Simulation summary

ZnTlAlSe₃Te (#1); DFT-PBEsol; volume: 27.0 Å3/atom
Ti₃SeS (#63); GFN1-xTB (tight binding); volume: 17.5 Å3/atom